Calculated properties

[DFT-r2SCAN] La8Si7Ge [Cm]: computed band gap = 0.00 eV
[DFT-PBEsol] GaAlLi₂Se₄ [Pc, #7]: computed band gap = 2.35 eV
[DFT (LDA)] (0001) SiGe surface [P-6m2, #187], H-capped slab of thickness 12.9 Å: computed band gap = 0.61 eV; vs observed: Si0.5Ge0.5 (alloy, amorphous): optical gap = 1.45 eV (film, hydrogenated a-Si,Ge:H, about 50 at.% Ge, glow discharge, Tauc plot)
[HISS] GaAl2As3 [Pmn21], (010) surface, 12.1 Å film: computed band gap = 1.85 eV
[SCAN+rVV10] CsCdAs, (100) film, about 9 Å thick (on the ordered crystal's own axes): computed band gap = 0.66 eV
[HISS+SOC] AgLaMgCa [P4mm, #99]: computed band gap = 0.00 eV
[vdW-DF2] tristrontium diarsenide [P-3m1, #164]: computed band gap = 0.87 eV
[GLLB-SC] MoSeTe [P6₃mc, #186]: computed band gap = 1.11 eV
[HISS] (010) VLiRb₂S₄ surface [Fddd, #70], 13.0 Å thick: computed band gap = 2.70 eV
[rev-vdW-DF2] PtTaSe₂Te₂ [Pm, #6], 2D sheet, 2-layer stack: computed band gap = 0.00 eV
[DFT-HSE06] magnesium hafnate [R-3, #148]: computed band gap = 6.83 eV
[B3LYP] ScAlTaNbO8 [Cm]: computed band gap = 5.18 eV
[DFT-r2SCAN] Mn₂Ca₂P₂N [C2/m, #12]: computed band gap = 0.00 eV
[DFT-HSE06] (110) Al₃CoRh₂ surface [P4/mmm, #123], 8.3 Å thick: computed band gap = 0.00 eV
[DFT-HSE06] (11-20) ZnHg₂STe₂ surface [P3m1, #156], 6.5 Å thick: computed band gap = 1.76 eV
[DFT-HSE06] (110) Co₃Ti₂Y surface [P4/mmm, #123], 4.2 Å thick: computed band gap = 0.00 eV
[DFT-HSE06] (11-20) PtLuP surface [P-6m2, #187], 10.1 Å thick: computed band gap = 0.00 eV
[DFT-HSE06] (110) Pd₃Ti₅ surface [P4/mmm, #123], 10.2 Å thick: computed band gap = 0.00 eV
[v2-sregTM] Pd₂YSi₂, slab cut parallel to the (100) plane, t ≈ 8 Å, outermost Pd atoms replaced with Pt: computed band gap = 0.00 eV
[DFT (LDA)] Nb₂CuLiSe₆ [R3, #146]: computed band gap = 0.15 eV
[DFT-PBEsol] Mo₂Ta₄ZrHfC₆ [Pm, #6]: computed band gap = 0.00 eV
[HISS] BiPbO₂F [P2₁/m, #11]: computed band gap = 3.68 eV
[DFT-PBEsol] Ag3Al5 [Cm], (010) surface, 4.4 Å film: computed band gap = 0.00 eV
[DFT-PBEsol] VAs₄ [C2/c, #15]: computed band gap = 0.00 eV